A neutral C vacancy in NbHfCN [R3m] (supercell size: 28 atoms, reference: pure elements) was studied in r2SCAN meta-GGA, where its energy of formation equals 1.98 eV.

Within SevenNet-0 (machine-learned potential), neutral Sb on the As site in ordered GaSb₀.₅As₀.₅ [P-4m2] (supercell size: 32 atoms, reference: pure elements) is found to have an energy of formation of 0.43 eV.

Within PET-OMat-S+D3(BJ) (machine-learned potential), a neutral S vacancy (site 4 of 4) in ordered In₀.₂₅Ga₀.₇₅S [P3m1] (supercell size: 32 atoms, reference: pure elements) is found to have an energy of formation of 3.21 eV.

Within DFT (PBE), a neutral N vacancy in Be2YN2Br [P-6m2] (24-atom cell, from the pure elements) is found to have an energy of formation of 2.67 eV.

A neutral O vacancy (site 2 of 3) in SiO2 [Ima2] (36-atom cell, O-rich) was studied in MACE-MPA-0 (machine-learned potential), where its energy of formation equals 6.13 eV.

Within DFT (PBEsol), neutral C in an interstitial position in AlNi [R-3m] (32-atom supercell, Ni-rich conditions) (remark: doubtful: it includes the strain energy of another functional's geometry) is found to have an energy of formation of 1.36 eV.

A neutral Ca vacancy in PbCl2-type CaF₂ (24-atom supercell, F-rich conditions) was studied in DFT (PBE) (remark: doubtful: it includes the strain energy of another functional's geometry), where its energy of formation equals 1.39 eV.

Within SevenNet-l3i5+D3(BJ) (machine-learned potential), a neutral Li vacancy (3-fold site) in LiScS2 [P3m1] (36-atom cell, from the pure elements) is found to have an energy of formation of 3.50 eV.

A neutral In-on-Zn antisite in ZnInAlS4 [R3m] (28-atom cell, from the pure elements) was studied in MACE-MPA-0 (machine-learned potential), where its energy of formation equals 0.57 eV.

Within MACE-MPA-0 (machine-learned potential), a neutral Fe-on-Mg antisite in SrMg2FeH8 [P-3m1] (36-atom cell, from the pure elements) is found to have an energy of formation of 2.50 eV.

A neutral In vacancy (site 1 of 3) in ordered In₁.₅Al₀.₅O₃ [R3] (supercell size: 40 atoms, reference: pure elements) was studied in DFT (PBE), where its energy of formation equals 7.81 eV.

A neutral N interstitial in Mg [Fm-3m] (27-atom cell, from the pure elements) was studied in PET-OMat-S (machine-learned potential), where its energy of formation equals -1.17 eV.

Neutral H in an interstitial position in PdTeSe [P3m1] (supercell size: 27 atoms, reference: pure elements) was studied in DFT (PBEsol), where its energy of formation equals 0.69 eV.

A neutral As vacancy in ordered SnAs₀.₇₅P₀.₂₅ [Pm-3m] (supercell size: 32 atoms, reference: pure elements) was studied in PET-OMat-S (machine-learned potential), where its energy of formation equals 0.78 eV.

A neutral Rb interstitial in RbAu [Pm-3m] (32-atom cell, Rb-rich) was studied in DFT (PBEsol), where its energy of formation equals 0.02 eV.

Within PET-OMat-S (machine-learned potential), a neutral Cs interstitial in CrAgCs₂Cl₆ [P-3m1] (supercell size: 30 atoms, reference: pure elements) is found to have an energy of formation of -0.77 eV.

Within DFT-LDA, a neutral Ge vacancy (next to 1 Ge and 3 Si) in ordered Ge₀.₇₅Si₀.₂₅ [P6₃mc] (32-atom supercell, Ge-rich conditions) (remark: doubtful) is found to have an energy of formation of 2.30 eV.

Within DFT (PBEsol), a neutral O vacancy (site 2 of 3) in WRb₂O₄ [P-1] (supercell size: 28 atoms, reference: pure elements) is found to have an energy of formation of 5.09 eV.

A neutral Al-on-Ru antisite in B2 RuAl [Pm-3m] (32-atom cell, Al-rich) was studied in DFT (PBE), where its energy of formation equals -1.12 eV.

Neutral Nb on the Al site (site 1 of 6) in Al₁₂NbTa₂Ti [Pmmm] (supercell size: 32 atoms, reference: pure elements) was studied in AM05 (remark: doubtful: it includes the strain energy of another functional's geometry), where its energy of formation equals 0.71 eV.

Within SevenNet-l3i5+D3(BJ) (machine-learned potential), a neutral In interstitial in WZ InP (36-atom supercell, In-rich conditions) is found to have an energy of formation of 1.81 eV.

Within rev-vdW-DF2, a neutral Si vacancy (site 1 of 2) in Ge₅Si [R3] (24-atom supercell, Ge-rich conditions) (remark: doubtful: it includes the strain energy of another functional's geometry) is found to have an energy of formation of 1.90 eV.

Within PET-OMat-S (machine-learned potential), a neutral In vacancy (site 2 of 2) in ordered In₀.₅Ga₀.₅S₀.₂₅Se₀.₇₅ [P3m1] (supercell size: 32 atoms, reference: pure elements) (remark: doubtful: it includes the strain energy of another functional's geometry) is found to have an energy of formation of 1.99 eV.

Neutral H in an interstitial position in 2H-WS₂ [P6₃/mmc] (24-atom supercell, W-rich conditions) was studied in PET-OMAD-S+D3(BJ) (machine-learned potential), where its energy of formation equals 0.84 eV.

Within revPBE+D3(BJ), neutral O in an interstitial position in face-centered cubic Au (supercell size: 27 atoms, reference: pure elements) (remark: doubtful: it includes the strain energy of another functional's geometry) is found to have an energy of formation of 2.40 eV.

Within MACE-MPA-0+D3(BJ) (machine-learned potential), a neutral I-on-Pt antisite in Rb2PtI6 [Fm-3m] (36-atom cell, from the pure elements) is found to have an energy of formation of 1.61 eV.

Within SevenNet-l3i5 (machine-learned potential), a neutral Li vacancy (6-fold site) in AgLi₄F₅ [C2/m] (supercell size: 30 atoms, reference: pure elements) is found to have an energy of formation of 4.28 eV.

A neutral Ca vacancy (next to 6 Te) in Ca4Te3Se [Pm-3m] (32-atom cell, from the pure elements) was studied in DFT (PBEsol), where its energy of formation equals 5.39 eV.

A neutral W vacancy (site 1 of 3) in W₃NbS₂Se₆ [P3m1] (supercell size: 36 atoms, reference: pure elements) was studied in rev-vdW-DF2, where its energy of formation equals 4.76 eV.

A neutral As vacancy in ordered CdAs₀.₅P₁.₅ [C2] (supercell size: 24 atoms, reference: pure elements) was studied in DFT (PBE) (remark: doubtful: it includes the strain energy of another functional's geometry), where its energy of formation equals 1.65 eV.

Within r2SCAN meta-GGA, a neutral Si vacancy (site 2 of 3) in ordered Zr₀.₂₅Ti₀.₇₅Si [Cmc2₁] (supercell size: 32 atoms, reference: pure elements) is found to have an energy of formation of 2.80 eV.

Within r2SCAN meta-GGA, a neutral C vacancy (next to 4 Hf and 2 Ta) in TaHf₄C₅ [I4/m] (supercell size: 30 atoms, reference: pure elements) is found to have an energy of formation of 1.45 eV.